Calculated properties

compound & system & method & Einstein frequency along the stiffest axis (all other atoms fixed) [1/cm] \\
\hline
AlN & boron substitutional on aluminum complexed with an aluminum vacancy, charge -1, C1 symmetry, atom: the defect's B, with 4 N as neighbours & HSE06 at r2SCAN's lattice & 737 \\